Simulation summary

## dissociation of adsorbed WHCl5 into adsorbed WCl5 and H on W(110)
harmonic transition-state theory on rev-vdW-DF2 results
remark: this method missed its lab check on barriers; a pose with a barely broken bond is lower; the saddle is mainly another motion than the bond's breaking
log10 of the forward rate constant in s⁻¹ (200 °C): 13.0
log10 of the forward rate constant in s⁻¹ (300 °C): 13.0
log10 of the forward rate constant in s⁻¹ (400 °C): 13.0

## the reaction Al(CH3)* → Al* + CH3* on Rh(111)
harmonic transition-state theory on RPBE//rev-vdW-DF2 results
log10 of the forward rate constant in s⁻¹ (200 °C): -2.6
log10 of the forward rate constant in s⁻¹ (300 °C): -0.1
log10 of the forward rate constant in s⁻¹ (400 °C): 1.6
log10 of the backward rate constant in s⁻¹ (300 °C, per site at unit coverages): 10.4

## Al(CH3)Cl2* dissociation into AlCl2* and CH3* on the Al/Sc-terminated Al3Sc(111) surface
harmonic transition-state theory on rev-vdW-DF2 results
remark: this method missed its lab check on barriers
log10 of the forward rate constant in s⁻¹ (200 °C): 3.8
log10 of the forward rate constant in s⁻¹ (300 °C): 5.2
log10 of the forward rate constant in s⁻¹ (400 °C): 6.2
log10 of the backward rate constant in s⁻¹ (300 °C, per site at unit coverages): 7.7
log10 of the reaction probability per collision from the gas (300 °C): 0.0

## the reaction Ru(CH3C(O)CHC(CH2)O)(acac)* → Ru(acac)* + CH3C(O)CHC(CH2)O* on Ru(10-15), acac: acetylacetonate
harmonic transition-state theory on optB88-vdW//rev-vdW-DF2 results
remark: the same calculation in rev-vdW-DF2 missed its lab check on barriers
log10 of the forward rate constant in s⁻¹ (200 °C): 2.7
log10 of the forward rate constant in s⁻¹ (300 °C): 4.6
log10 of the forward rate constant in s⁻¹ (400 °C): 6.0
log10 of the backward rate constant in s⁻¹ (300 °C, per site at unit coverages): 2.6

## reaction TiCp2* → Ti(cyclo[CCHCHCHCH])(Cp)* + H* on Al-terminated Al3Ti(110)
harmonic transition-state theory on optB88-vdW//rev-vdW-DF2 results
remark: the same calculation in rev-vdW-DF2 missed its lab check on barriers; a bond is so stretched that an adsorbate may be little more than its pieces; the barrier may be too low, as DFT didn't follow the whole path
log10 of the forward rate constant in s⁻¹ (200 °C): 5.9
log10 of the forward rate constant in s⁻¹ (300 °C): 7.1
log10 of the forward rate constant in s⁻¹ (400 °C): 7.9

## SiH* → H* + Si* on the Si-terminated C54-TiSi2(111) surface
harmonic transition-state theory on RPBE//rev-vdW-DF2 results
log10 of the forward rate constant in s⁻¹ (200 °C): 9.9
log10 of the forward rate constant in s⁻¹ (300 °C): 10.5
log10 of the forward rate constant in s⁻¹ (400 °C): 10.9

## the reaction CHCCHCCH* → CHCCH* + CHC* on Mo(110)
harmonic transition-state theory on optB88-vdW//rev-vdW-DF2 results
remark: the same calculation in rev-vdW-DF2 missed its lab check on barriers; the barrier may be too low, as DFT didn't follow the whole path
log10 of the forward rate constant in s⁻¹ (200 °C): 1.8
log10 of the forward rate constant in s⁻¹ (300 °C): 3.7
log10 of the forward rate constant in s⁻¹ (400 °C): 5.1
log10 of the backward rate constant in s⁻¹ (300 °C, per site at unit coverages): 0.5

## reaction AlCpI2* → AlCpI* + I* on Al/Rh-terminated RhAl(110)
harmonic transition-state theory on RPBE//rev-vdW-DF2 results
remark: the barrier may be far too high, as the path may not begin at the reactant's lowest pose; no saddle, as the path falls straight to the products; further bonds break past the saddle
log10 of the forward rate constant in s⁻¹ (200 °C): 13.0
log10 of the forward rate constant in s⁻¹ (300 °C): 13.1
log10 of the forward rate constant in s⁻¹ (400 °C): 13.1
log10 of the backward rate constant in s⁻¹ (300 °C, per site at unit coverages): 6.0
log10 of the reaction probability per collision from the gas (300 °C): 0.0

## SiH2(CH3)2* → SiH2CH3* + CH3* on Co(0001)
harmonic transition-state theory on optB88-vdW//rev-vdW-DF2 results
remark: the same calculation in rev-vdW-DF2 missed its lab check on barriers; the path may rise further; it probably has a faster way to split; only an estimate, as no saddle converged; further bonds break past the saddle
log10 of the forward rate constant in s⁻¹ (200 °C): 11.5
log10 of the forward rate constant in s⁻¹ (300 °C): 11.6
log10 of the forward rate constant in s⁻¹ (400 °C): 11.7
log10 of the backward rate constant in s⁻¹ (300 °C, per site at unit coverages): 2.0
log10 of the reaction probability per collision from the gas (300 °C): -0.4

## reaction Ti(N(CH3)2)3* → Ti(N(CH3)2)2* + N(CH3)2* on N/Ti-terminated TiN(100)
harmonic transition-state theory on optB88-vdW//rev-vdW-DF2 results
remark: the same calculation in rev-vdW-DF2 missed its lab check on barriers
log10 of the forward rate constant in s⁻¹ (200 °C): -2.8
log10 of the forward rate constant in s⁻¹ (300 °C): 0.0
log10 of the forward rate constant in s⁻¹ (400 °C): 2.0
log10 of the backward rate constant in s⁻¹ (300 °C, per site at unit coverages): 5.0

## bond cleavage in CHNH2* yielding CNH2* and H* on the Mo/N-terminated (001) facet of β-phase Mo2N
harmonic transition-state theory on rev-vdW-DF2 results
remark: this method missed its lab check on barriers
log10 of the forward rate constant in s⁻¹ (200 °C): 11.9
log10 of the forward rate constant in s⁻¹ (300 °C): 12.1
log10 of the forward rate constant in s⁻¹ (400 °C): 12.3
log10 of the backward rate constant in s⁻¹ (300 °C, per site at unit coverages): 5.7

## reaction Ru(CH3NC(CH3)NCH2)(Me-amd)(CO)2* → Ru(Me-amd)(CO)2* + CH3NC(CH3)NCH2* on Ru/Si-terminated CsCl-type RuSi(110), Me-amd: N,N'-dimethylacetamidinate
harmonic transition-state theory on rev-vdW-DF2 results
remark: this method missed its lab check on barriers
log10 of the forward rate constant in s⁻¹ (200 °C): 4.0
log10 of the forward rate constant in s⁻¹ (300 °C): 5.7
log10 of the forward rate constant in s⁻¹ (400 °C): 7.0
log10 of the backward rate constant in s⁻¹ (300 °C, per site at unit coverages): -2.3

## scission of BBB* into B2* and B* on Si-terminated MnP-type RhSi(011) (cell axes ordered b < a < c)
harmonic transition-state theory on RPBE//rev-vdW-DF2 results
log10 of the forward rate constant in s⁻¹ (200 °C): 2.3
log10 of the forward rate constant in s⁻¹ (300 °C): 4.1
log10 of the forward rate constant in s⁻¹ (400 °C): 5.4
log10 of the backward rate constant in s⁻¹ (300 °C, per site at unit coverages): 11.3

## MoSi2(10-11) surface reaction HCN* → CH* + N* (hexagonal crystal structure, Si-terminated slab)
harmonic transition-state theory on optB88-vdW//rev-vdW-DF2 results
remark: the same calculation in rev-vdW-DF2 missed its lab check on barriers; a much lower path may exist
log10 of the forward rate constant in s⁻¹ (200 °C): -4.7
log10 of the forward rate constant in s⁻¹ (300 °C): -1.5
log10 of the forward rate constant in s⁻¹ (400 °C): 0.7
log10 of the backward rate constant in s⁻¹ (300 °C, per site at unit coverages): -0.9
log10 of the reaction probability per collision from the gas (300 °C): -1.8

## CH2C* → CH2* + C* on Al-terminated RuAl(100)
harmonic transition-state theory on optB88-vdW//rev-vdW-DF2 results
remark: the same calculation in rev-vdW-DF2 missed its lab check on barriers
log10 of the forward rate constant in s⁻¹ (200 °C): -3.6
log10 of the forward rate constant in s⁻¹ (300 °C): -0.7
log10 of the forward rate constant in s⁻¹ (400 °C): 1.3
log10 of the backward rate constant in s⁻¹ (300 °C, per site at unit coverages): 2.3

## the reaction CH2CHCCH* → CHCHCCH* + H* on Cu(111)
harmonic transition-state theory on RPBE//rev-vdW-DF2 results
log10 of the forward rate constant in s⁻¹ (200 °C): -2.5
log10 of the forward rate constant in s⁻¹ (300 °C): 0.1
log10 of the forward rate constant in s⁻¹ (400 °C): 2.0
log10 of the backward rate constant in s⁻¹ (300 °C, per site at unit coverages): 7.3
log10 of the reaction probability per collision from the gas (300 °C): -14.2

## surface dissociation step CoH(PF3)2* + * → Co(PF3)2* + H* on Co/Si-terminated CoSi(100)
harmonic transition-state theory on RPBE//rev-vdW-DF2 results
log10 of the forward rate constant in s⁻¹ (200 °C): 9.0
log10 of the forward rate constant in s⁻¹ (300 °C): 9.8
log10 of the forward rate constant in s⁻¹ (400 °C): 10.4

## the reaction CH3NCH* → CH3N* + CH* on Si-terminated NbSi2(10-12)
harmonic transition-state theory on optB88-vdW//rev-vdW-DF2 results
remark: the same calculation in rev-vdW-DF2 missed its lab check on barriers
log10 of the forward rate constant in s⁻¹ (200 °C): 7.6
log10 of the forward rate constant in s⁻¹ (300 °C): 8.6
log10 of the forward rate constant in s⁻¹ (400 °C): 9.3
log10 of the backward rate constant in s⁻¹ (300 °C, per site at unit coverages): -1.7

## the reaction CH3CO* → CH2CO* + H* on Ir(111) precovered with 15.5 Zn per nm², 1.03 nm² cell
harmonic transition-state theory on rev-vdW-DF2 results
remark: this method missed its lab check on clean surfaces' barriers
log10 of the forward rate constant in s⁻¹ (200 °C): -3.3
log10 of the forward rate constant in s⁻¹ (300 °C): -0.6
log10 of the forward rate constant in s⁻¹ (400 °C): 1.3
log10 of the backward rate constant in s⁻¹ (300 °C, per site at unit coverages): 8.5

## surface dissociation step SiH2CH3* + * → SiHCH3* + H* on Ni/Si-terminated NiSi(111)
harmonic transition-state theory on optB88-vdW//rev-vdW-DF2 results
remark: the same calculation in rev-vdW-DF2 missed its lab check on barriers
log10 of the forward rate constant in s⁻¹ (200 °C): 7.3
log10 of the forward rate constant in s⁻¹ (300 °C): 8.2
log10 of the forward rate constant in s⁻¹ (400 °C): 8.9
log10 of the backward rate constant in s⁻¹ (300 °C, per site at unit coverages): 5.1